Al5InN6 (space group P31m) by PW91 (remark: doubtful: it includes the strain energy of another functional's geometry) => mixing enthalpy with respect to P63mc InN and P63mc AlN 23.60 meV/atom